Compound	Space group	Case	Functional	Remark	Formation energy E_f [eV]
GeSi7	C2/m, #12	neutral Vac_Si (site 1 of 7), Ge-rich environment, 48 atoms per supercell	vdW-DF3-opt2	doubtful: it includes the strain energy of another functional's geometry	3.16
MgRh2In	P4/mmm	neutral In-on-Mg antisite, 32-atom cell, from the pure elements	SevenNet-l3i5 (machine-learned potential)	-	0.24